Task: estimate the transition-state theory on r²SCAN+rVV10 result for the reaction HfCp(OMe)3 → C8H13HfO3* + H* (by C-H scission; HfCp(OMe)3 = (cyclopentadienyl)trimethoxohafnium) at a full inhibitor layer of (dimethylamino)trimethylsilane (bound by SiMe3(NMe2) → SiC5H14N* + ½ H2; 2.0 per nm²) on W (110), bare (cell footprint 1.48 nm², gas pressure set to 10 Pa) (remark: not checked against measurements; the inhibitors move aside, over an unknown barrier; with estimated vibrations).
Answer: Arrhenius parameter Ea for the rate constant from the adsorbed state at 250 °C 0.76 eV, log10(A / s⁻¹) for the reaction from the adsorbed state at 250 °C 7.1, log10 of the forward rate constant from the adsorbed state (s⁻¹) at 250 °C -0.3, lg(k_rev/s⁻¹), T = 250 °C -0.2 and log10 of the reaction probability at 250 °C -13.0

Task: estimate the transition-state theory on r²SCAN+rVV10 result for the reaction Ru(chd)(CO)3 → Ru(chd)(CO)2* + CO (Ru(chd)(CO)3 = tricarbonyl(1,3-cyclohexadiene)ruthenium) on Si(100)-(2×1), with one H on each dimer atom (1.18 nm² cell, gas at 10 Pa) (remark: this method missed its lab check on sticking probabilities).
Answer: Arrhenius parameter Ea for the rate constant from the adsorbed state at 250 °C 1.50 eV, log10(A / s⁻¹) for the reaction from the adsorbed state at 250 °C 13.7, log10 of the forward rate constant from the adsorbed state (s⁻¹) at 250 °C -0.8, lg(k_rev/s⁻¹), T = 250 °C 4.8 and log10 of the reaction probability at 250 °C -15.0

Task: estimate the transition-state theory on ωB97M-V//r²SCAN+rVV10 result for the reaction C4H4N* + H2 → pyrrole + H* at a full inhibitor layer of pyrrole (bound by pyrrole + OH* → C4H4N* + H2O; 2.7 per nm²) on amorphous Al2O3 with 7.2 OH/nm² (cell footprint 1.11 nm², gas pressure set to 10 Pa) (remark: r2SCAN+rVV10 missed its lab check on layers' densities and losses; a higher saddle may lie on the way; one patch of a glass that a learned potential made; the slab has a lower form).
Answer: Arrhenius parameter Ea for the rate constant from the adsorbed state at 250 °C 1.82 eV, log10 of the forward rate constant from the adsorbed state (s⁻¹) at 250 °C -6.6, lg(k_rev/s⁻¹), T = 250 °C 4.6 and log10 of the reaction probability at 250 °C -19.8

Task: estimate the transition-state theory on r²SCAN+rVV10 result for the reaction O-H* + Ru(tmm)(CO)3 → O-Ru(CO)3(tmm·H)* (Ru(tmm)(CO)3 = tricarbonyl(trimethylenemethane)ruthenium) at a full inhibitor layer of bis(dimethylamino)dimethylsilane (bound by SiMe2(NMe2)2 + H* → SiC4H12N* + C2H7N; 1.9 per nm²), less one molecule per cell, on amorphous-like RuO2 layer on Ru(0001) with 3.8 surface OH per nm² (modelling Ru's native oxide) (cell footprint 1.57 nm², gas pressure set to 10 Pa) (remark: not checked against measurements; from a constrained structure, not a true saddle; one patch of a glass that a learned potential made; the true top may be higher; with estimated vibrations).
Answer: Arrhenius parameter Ea for the rate constant from the adsorbed state at 250 °C 0.90 eV, log10(A / s⁻¹) for the reaction from the adsorbed state at 250 °C 12.4, log10 of the forward rate constant from the adsorbed state (s⁻¹) at 250 °C 3.8 and log10 of the forward turnover frequency in s⁻¹ at 250 °C, neglecting the reverse reaction -1.7

Q: What does transition-state theory on ωB97M-V//r²SCAN+rVV10 give for the reaction O-H* + WF6 → O-WF5* + HF at a full inhibitor layer of (dimethylamino)trimethylsilane (bound by SiMe3(NMe2) + H* → SiC3H9* + C2H7N; 2.8 per nm²), less one molecule per cell, on amorphous SiO2 with 4.1 OH/nm² (cell footprint 1.45 nm², gas pressure set to 10 Pa) (remark: not checked against measurements; one patch of a glass that a learned potential made; the slab has a lower form; with estimated vibrations)?
A: The Arrhenius parameter Ea for the rate constant from the adsorbed state at 400 °C is 0.97 eV, the log10 of the forward rate constant from the adsorbed state (s⁻¹) at 400 °C is 4.3, the lg(k_rev/s⁻¹), T = 400 °C is 9.1 and the log10 of the reaction probability at 400 °C is -9.4.

Q: What does transition-state theory on r²SCAN+rVV10 give for the reaction NH2* + EtSH → SEt* + NH3 (EtSH = ethanethiol) on a-Si3N4 surface bearing 4.3 NH2 groups and 4.3 NH groups per nm² (cell footprint 1.16 nm², gas pressure set to 10 Pa) (remark: this method missed its lab check on sticking probabilities; its edge-sharing tetrahedra may be unusually reactive; one patch of a glass that a learned potential made; the slab has a lower form)?
A: The Arrhenius parameter Ea for the rate constant from the adsorbed state at 250 °C is 1.16 eV, the log10(A / s⁻¹) for the reaction from the adsorbed state at 250 °C is 11.8, the log10 of the forward rate constant from the adsorbed state (s⁻¹) at 250 °C is 0.5, the lg(k_rev/s⁻¹), T = 250 °C is 0.4 and the log10 of the reaction probability at 250 °C is -10.5.

Task: estimate the transition-state theory on optB88-vdW//r²SCAN+rVV10 result for the reaction RuCp2 → C10H9Ru* + H* (by C-H scission; RuCp2 = bis(cyclopentadienyl)ruthenium) on Mo (110), bare (cell footprint 1.12 nm², gas pressure set to 10 Pa) (remark: r2SCAN+rVV10 missed its lab check on sticking probabilities; crowded by its periodic images; the adsorbed molecule has a nearly broken bond).
Answer: Arrhenius parameter Ea for the rate constant from the adsorbed state at 250 °C 0.68 eV and log10 of the forward rate constant from the adsorbed state (s⁻¹) at 250 °C 5.8

Q: What does transition-state theory on r²SCAN+rVV10 give for the reaction H2 → H* + H* (on the surface's metal atoms) on Ru(0001)-(2×2)-O (0.25 ML, hcp sites) (cell footprint 1.01 nm², gas pressure set to 10 Pa) (remark: this method missed its lab check on barriers)?
A: The Arrhenius parameter Ea for the rate constant from the adsorbed state at 250 °C is 0.03 eV, the log10(A / s⁻¹) for the reaction from the adsorbed state at 250 °C is 12.9, the log10 of the forward rate constant from the adsorbed state (s⁻¹) at 250 °C is 12.6, the lg(k_rev/s⁻¹), T = 250 °C is 11.2 and the log10 of the reaction probability at 250 °C is 0.0.

Task: estimate the transition-state theory on optB88-vdW//r²SCAN+rVV10 result for the reaction HfCp2Cl2 → C10H9Cl2Hf* + H* (by C-H scission; HfCp2Cl2 = dichlorobis(cyclopentadienyl)hafnium) on Pt (111), bare (cell footprint 1.07 nm², gas pressure set to 10 Pa) (remark: r2SCAN+rVV10 missed its lab check on sticking probabilities; a lower path may exist; a lower, reacted state exists; its electronic state is in doubt; with estimated vibrations).
Answer: Arrhenius parameter Ea for the rate constant from the adsorbed state at 250 °C 0.47 eV, log10 of the forward rate constant from the adsorbed state (s⁻¹) at 250 °C 7.8, lg(k_rev/s⁻¹), T = 250 °C 6.4 and log10 of the reaction probability at 250 °C 0.0

Task: estimate the transition-state theory on rev-vdW-DF2//r²SCAN+rVV10 result for the reaction Hf(NMe2)4 → C8H23HfN4* + H* (by C-H scission; Hf(NMe2)4 = tetrakis(dimethylamido)hafnium) at a full inhibitor layer of thiophene (bound by thiophene → C4H3S* + ½ H2; 4.7 per nm²) on Cu (111), bare (cell footprint 1.48 nm², gas pressure set to 10 Pa) (remark: not checked against measurements; an unconfirmed saddle; the inhibitors move aside, over an unknown barrier; with estimated vibrations).
Answer: Arrhenius parameter Ea for the rate constant from the adsorbed state at 250 °C 1.95 eV, log10 of the forward rate constant from the adsorbed state (s⁻¹) at 250 °C -8.9 and log10 of the reaction probability at 250 °C -24.6

Q: What does transition-state theory on ωB97M-V//r²SCAN+rVV10 give for the reaction O-[C3H9Si]* + Ru(EtCp)2 → O-Ru(EtCp)* + [C3H9Si]EtCp (Ru(EtCp)2 = bis(ethylcyclopentadienyl)ruthenium) at a full inhibitor layer of (dimethylamino)trimethylsilane (bound by SiMe3(NMe2) + H* → SiC3H9* + C2H7N; 3.9 per nm²) on amorphous Ta2O5 with 4.7 OH/nm² (cell footprint 1.27 nm², gas pressure set to 10 Pa) (remark: not checked against measurements; crowded by its periodic images; from a constrained structure, not a true saddle; one patch of a glass that a learned potential made; the slab has a lower form; with estimated vibrations)?
A: The Arrhenius parameter Ea for the rate constant from the adsorbed state at 250 °C is 6.62 eV and the log10 of the forward rate constant from the adsorbed state (s⁻¹) at 250 °C is -51.8.

Task: estimate the transition-state theory on rev-vdW-DF2//r²SCAN+rVV10 result for the reaction Mo(NMe2)4 → C8H23MoN4* + H* (by C-H scission, on the surface's metal atoms; Mo(NMe2)4 = tetrakis(dimethylamido)molybdenum) at a full inhibitor layer of acetylacetone (enol) (bound by Hacac → C5H7O2* + ½ H2; 3.4 per nm²) on TiN (100), bare (cell footprint 1.78 nm², gas pressure set to 10 Pa) (remark: not checked against measurements; from a constrained structure, not a true saddle; its electronic state is in doubt; with estimated vibrations).
Answer: Arrhenius parameter Ea for the rate constant from the adsorbed state at 250 °C 3.53 eV, log10 of the forward rate constant from the adsorbed state (s⁻¹) at 250 °C -26.0 and log10 of the reaction probability at 250 °C -41.0

Q: What does transition-state theory on rev-vdW-DF2//r²SCAN+rVV10 give for the reaction O-H* + Ru(EtCp)2 → O-Ru(EtCp)* + EtCpH (Ru(EtCp)2 = bis(ethylcyclopentadienyl)ruthenium) at a full inhibitor layer of aniline (bound by aniline + OH* → C6H6N* + H2O; 4.2 per nm²) on amorphous HfO2 with 6.7 OH/nm² (cell footprint 1.19 nm², gas pressure set to 10 Pa) (remark: not checked against measurements; from a constrained structure, not a true saddle; one patch of a glass that a learned potential made; with estimated vibrations)?
A: The Arrhenius parameter Ea for the rate constant from the adsorbed state at 250 °C is 5.33 eV, the log10 of the forward rate constant from the adsorbed state (s⁻¹) at 250 °C is -38.9 and the log10 of the reaction probability at 250 °C is -51.6.

Task: estimate the transition-state theory on rev-vdW-DF2//r²SCAN+rVV10 result for the reaction HfCl4 → HfCl3* + Cl* on model of the native oxide film on cobalt, wurtzite CoO(0001) with bridging OH at a surface density of 5.7 nm⁻² (cell footprint 1.40 nm², gas pressure set to 10 Pa) (remark: this method missed its lab check on sticking probabilities; includes a rearrangement of the surface; this method nearly closes the oxide's gap).
Answer: Arrhenius parameter Ea for the rate constant from the adsorbed state at 250 °C 0.32 eV and log10 of the forward rate constant from the adsorbed state (s⁻¹) at 250 °C 9.2

Q: What does transition-state theory on r²SCAN+rVV10 give for the reaction O-H* + Hf(NMe2)4 → O-Hf(NMe2)3* + HNMe2 (Hf(NMe2)4 = tetrakis(dimethylamido)hafnium) at a full inhibitor layer of trimethoxy(propyl)silane (bound by Si(nPr)(OMe)3 + H* → SiC5H13O2* + CH4O; 2.0 per nm²), less one molecule per cell, on amorphous WO3 with an OH density of 4.1 nm⁻², as a model of native W oxide (cell footprint 1.46 nm², gas pressure set to 10 Pa) (remark: not checked against measurements; from a constrained structure, not a true saddle; one patch of a glass that a learned potential made; with estimated vibrations)?
A: The Arrhenius parameter Ea for the rate constant from the adsorbed state at 250 °C is 0.36 eV, the log10(A / s⁻¹) for the reaction from the adsorbed state at 250 °C is 9.9, the log10 of the forward rate constant from the adsorbed state (s⁻¹) at 250 °C is 6.4, the lg(k_rev/s⁻¹), T = 250 °C is 1.4 and the log10 of the reaction probability at 250 °C is -3.3.

Task: estimate the transition-state theory on rev-vdW-DF2//r²SCAN+rVV10 result for the reaction HfCp(OMe)3 → C8H13HfO3* + H* (by C-H scission; HfCp(OMe)3 = (cyclopentadienyl)trimethoxohafnium) on bare Co(0001) (0.84 nm² cell, gas at 10 Pa) (remark: this method missed its lab check on sticking probabilities; crowded by its periodic images).
Answer: Arrhenius parameter Ea for the rate constant from the adsorbed state at 250 °C 0.46 eV, log10 of the forward rate constant from the adsorbed state (s⁻¹) at 250 °C 8.6, lg(k_rev/s⁻¹), T = 250 °C 5.5 and log10 of the reaction probability at 250 °C 0.0

Q: What does transition-state theory on r²SCAN+rVV10 give for the reaction OH* + Hacac → acac* + H2O (Hacac = acetylacetone (enol)) on amorphous TiO2 with 4.1 OH/nm² (cell footprint 1.46 nm², gas pressure set to 10 Pa) (remark: this method missed its lab check on sticking probabilities; one patch of a glass that a learned potential made; with estimated vibrations)?
A: The Arrhenius parameter Ea for the rate constant from the adsorbed state at 250 °C is 0.04 eV, the log10(A / s⁻¹) for the reaction from the adsorbed state at 250 °C is 12.9, the log10 of the forward rate constant from the adsorbed state (s⁻¹) at 250 °C is 12.5, the lg(k_rev/s⁻¹), T = 250 °C is 11.9 and the log10 of the reaction probability at 250 °C is -1.6.